First-principles data

Compound, Case, Method, Remark, "Impurity segregation energy from substitutional solution in bulk molybdenum, energetically most favourable site (negative if bound) [eV]"
Cl segregated at the Σ9 (114)[1-10] symmetric tilt grain boundary in bcc Mo, solute concentration at the boundary of 1 atom/0.84 nm², RPBE, the same calculation in r2SCAN missed its lab check, -2.23